Calculated properties

r2SCAN+rVV10 predicts that K2RhBr5 (Cmcm) has an energy above the convex hull of 37 meV atom⁻¹, a cohesive energy of 3.12 eV atom⁻¹ and a mass per unit volume of 3.83 g/cm³.